First-principles data

According to LDA, SnIn2GeTe6 (P31m) has a mixing enthalpy with respect to P-31m InGeTe3 and P-31m InSnTe3 of 3.551 meV atom⁻¹.